Computed values

DFT-PBEsol predicts that substitutional Cl on the Ni site at the Σ5(210)[001] symmetric tilt grain boundary of CsCl-type NiAl (1.36 solute atoms per nm²) (remark: not checked against measurements) has a segregation energy from the same sort of site in bulk NiAl (negative if bound) (most stable site) of -1.09 eV.